Simulation summary

Task: estimate the GFN1-xTB (tight binding) result for W3MoSe8 in Imm2 (-1% biaxial strain in the (001) plane).
Answer: hole mass (harmonic mean over directions) 1.114 m_e

Task: estimate the GFN1-xTB (tight binding) result for In2AlGaN4 in P3m1.
Answer: volume 15 Å³ per atom

Q: What does GFN1-xTB (tight binding) give for Mo3WSe8 in Imm2?
A: The theoretical band gap is 1.1 eV.

Task: estimate the GGA-PBEsol result for AlBNAs in R3m.
Answer: theoretical band gap 0.1 eV